tetragonal Bi1 Ni12 Sn3 in P4/mmm
functional: DFT-r2SCAN
DOS within ~0.4 eV of EF: 0.622 states/eV per atom

Nb2AsP in C2, Zr substituting for Nb (site 3 of 5), 1 in 16
functional: DFT-HSE06
remark: doubtful
calculated energy gap between occupied and unoccupied states: 0.000 eV

Rb2SnBrCl5 in I4mm
functional: DFT-r2SCAN
E_form: -1.72 eV atom⁻¹

triclinic F12 Ni1 V2 in P-1, neutral vanadium vacancy, 45-atom simulation cell
functional: DD-r²SCANH
remark: doubtful: the run may have ended in a false, metastable or unconverged electronic or spin state
cell spin magnetic moment: 9 μ_B

α-cristobalite GeO2 in P41212, neutral Ge vacancy, 24-atom cell, O-rich
functional: DFT-PBEsol
E_form: 6.48 eV

tetragonal Au1 Co2 Te4 in I41/amd
functional: DFT-r2SCAN
lattice parameter a: 7.717 Å
lattice parameter c: 10.91 Å

tetragonal Al4 Mn3 in I4/mmm
functional: PBEsol+DMFT
largest long-lived d-shell local moment in the paramagnetic state: 2.115 μ_B
largest instantaneous d-shell magnetic moment: 2.815 μ_B

WPd3 in I4/mmm, (100) surface, 3.8 Å film
functional: DFT-r2SCAN
remark: doubtful
DOS within ~0.2 eV of EF: 0.985 states/eV per atom

rock-salt UAs, (001) facet, film thickness 17.1 Å
functional: DFT-PBEsol
γ_surf: 1.11 J/m²

tetragonal As4 Cd1 Ge1 In2 in I-42m
functional: MACE-MPA-0+D3(BJ) (machine-learned potential)
E_form: -0.11 eV atom⁻¹

Au1 Ga1 Zn2, film, in (110) orientation,, t ≈ 7 Å, outermost Au atoms replaced with Ag
functional: DFT-PBEsol
work function φ: 4.49 eV

orthorhombic Ge6 Ta2 W1 in C222, (001) facet, film thickness 20.1 Å
functional: SCAN+rVV10
remark: doubtful: it includes the strain energy of another functional's geometry
γ_surf: 1.92 J/m²

tetragonal ordered HgS0.5Se0.5 in I-42d, (110) facet, film thickness 8.5 Å
functional: DFT-HSE06
calculated minimum direct energy gap: 1.391 eV

monoclinic Pb2 S2 Se1 Sn1 in Pm, neutral Se vacancy (next to 4 Pb and 2 Sn), 24-atom supercell, referenced to the pure elements
functional: DFT (LDA)
remark: doubtful: it includes the strain energy of another functional's geometry
E_form: 2.46 eV

zinc-blende InP in F-43m, Mo substituting for In, 1 in 16
functional: DFT-r2SCAN
lattice parameter a: 5.883 Å
average distance from the dopant site to its 4 nearest neighbors: 2.369 Å
change in cell volume per atom: -1.195 %

orthorhombic Cs1 Gd1 Mn1 Se3 in Cmcm, Sb atom occupying a Se lattice site (next to 2 Mn), 1 in every 18 substituted
functional: DFT-r2SCAN
remark: not the ground state; doubtful
substitution energy E_sub: 2.86 eV

L21 MnFe2Si
functional: PBEsol+DMFT
largest long-lived d-shell local moment in the paramagnetic state: 2.666 μ_B
largest instantaneous d-shell magnetic moment: 3.011 μ_B

monoclinic Hg1 Se6 Sn5 in C2/m, Bi atom occupying a Sn lattice site (site 1 of 3), 1 in every 15 substituted
functional: BEEF-vdW
DOS within ~0.4 eV of EF: 0.275 states/eV per atom

GaAl2N2P in P3m1, (11-20) surface, 8.3 Å film
functional: DFT-PBEsol
E_vac − E_VBM: 4.72 eV

Ba4 In1 O1, film, in (001) orientation,, around 9 Å in thickness, indices relative to the ordered structure's axes, outermost Ba exchanged for Ca
functional: DFT-PBEsol
work function φ: 2.62 eV

trigonal Mg1 Pb2 Se3 in P-3m1, Bi atom occupying a Se lattice site (next to 6 Pb), 1 in every 12 substituted
functional: mTASK
calculated largest eigenvalue gap in the neighborhood of the Fermi level: 1.165 eV
calculated energy gap between occupied and unoccupied states: 0.000 eV

Fe2P2O7 in C2/m, neutral O vacancy (site 1 of 3), 33-atom cell
functional: SCAN0
remark: doubtful
calculated largest eigenvalue gap in the neighborhood of the Fermi level: 4.897 eV

monoclinic Pb3 S1 Se3 Sn1 in Cm
functional: PET-OMat-S (machine-learned potential)
E_form: -0.53 eV atom⁻¹

orthorhombic Mg2 Rh1 in Cmcm, (010) facet, film thickness 13.6 Å
functional: DFT-r2SCAN
DOS within ~0.2 eV of EF: 0.296 states/eV per atom

trigonal Nb3 V8 Zr1 in P3m1, Fe atom occupying a vanadium lattice site (site 2 of 4), 1 in every 24 substituted
functional: DFT-r2SCAN
lattice parameter a: 5.144 Å
lattice parameter c: 8.011 Å
average distance from the dopant site to its 6 nearest neighbors: 2.479 Å
change in cell volume per atom: -0.602 %

hexagonal Co1 Ga1 Zr1 in P-62m
functional: DFT (LDA)
DOS within ~0.4 eV of EF: 0.709 states/eV per atom

rhombohedral Ag1 Al4 Co2 in R-3m, (11-20) facet, film thickness 5.6 Å
functional: DFT-r2SCAN
remark: doubtful
work function φ: 4.21 eV

tetragonal Ag4 Au1 Ba5 in P4/mmm, (110) facet, film thickness 8.5 Å
functional: DFT-PBEsol
DOS within ~0.2 eV of EF: 0.954 states/eV per atom

Cu2ZnSnS4 in I-42m, Ru substituting for Sn, 1 in 4
functional: GW (G0W0 from r²SCAN)
calculated largest eigenvalue gap in the neighborhood of the Fermi level: 0.479 eV
calculated energy gap between occupied and unoccupied states: 0.479 eV

rhombohedral Bi1 Cl6 Li2 Tl1 in R-3, Mg atom occupying a Li lattice site, 1 in every 6 substituted
functional: SOGGA
remark: doubtful: it includes the strain energy of another functional's geometry
substitution energy E_sub: 0.95 eV

monoclinic C8 Nb1 Ti4 V1 W2 in C2/m
functional: MACE-MPA-0 (machine-learned potential)
K0: 307 GPa

monoclinic ordered SrHf0.5Zr0.5Sb2 in P2/m
functional: PET-OMat-S (machine-learned potential)
cell volume per atom: 30.4 Å³/atom